Simulation summary

Ni2OsRe2W in P2_1/m
functional: r²SCAN
cell volume per atom: 13 Å3/atom

CsAsO3 in Pbcm
functional: GGA-PBE
cell volume per atom: 24 Å3/atom